{"compound": "adsorbed MoN(PF₃) on β-phase Mo₂N(001) with a mixed Mo–N termination", "method": "rev-vdW-DF2", "remark": "a ligand is bound by another atom than usual", "work function change on adsorption (one adsorbate per 1.08 nm²) [eV]": 0.34}
{"compound": "Ru(EtCp)2 on bare Ti(0001)", "system": "adsorbed without dissociation, 0.84/nm²", "method": "r2SCAN+rVV10", "remark": "partly dissociated, with a bond stretched by over 18%; may include a change of the slab's magnetic state; the slab's magnetism is unchecked; the slab's magnetism is probably much exaggerated; at best metastable, as a reacted form is lower in r2SCAN+rVV10", "work function change on adsorption [eV]": -0.92}